Computed values

Q: What does HSE12 give for Ti₂WC₃ [Cm] (on the lattice of WMo2C3)?
A: The computed energy gap is 0.0 eV.

Task: estimate the DFT-HSE06 result for Sn₃HgPb₂Se₆ [C2/m].
Answer: computed minimum direct band gap 0.712 eV

Task: estimate the PET-MAD-S 1.6 (machine-learned potential) result for CdAt2 [I-42d].
Answer: G_VRH 4.28 GPa, Hill-averaged Young's modulus 11.54 GPa, single-crystal elastic constant C11 15.76 GPa, single-crystal elastic constant C12 11.83 GPa, single-crystal elastic constant C13 10.97 GPa and single-crystal elastic constant C33 15.26 GPa

Q: What does PET-OMat-S (machine-learned potential) give for Ru5Co [P4/mmm]?
A: The formation energy from the elements is 0.1 eV atom⁻¹.

Q: What does SevenNet-0+D3(BJ) (machine-learned potential) give for KRb3Sr4Bi4 [I4mm] (+3.6% biaxial strain in the (001) plane, other dimensions held) (remark: doubtful: it relaxed to a cell whose proportions differ from the given one's by over 8%)?
A: The energy difference ΔE with respect to the unstrained lattice is 12.27 meV per atom and the average in-plane normal stress (+ tensile, − compressive) is 1.090 GPa.

Task: estimate the DFT-r2SCAN result for Bi₇AlGa₆ [R3m] (on the lattice of Ga6AlSb7).
Answer: N(E) within ~0.4 eV of E_F 0.050 states/eV per atom

Task: estimate the DFT-HSE06 result for RhLuF₆ [R3̄] (remark: doubtful: it relaxed to a cell whose proportions differ from the given one's by over 8%).
Answer: computed energy gap 4.5 eV

Q: What does DD-r2SCANH give for ordered In₀.₈Al₀.₂As [I4̄] (on the lattice of In4AlP5)?
A: The computed energy gap is 1.6 eV.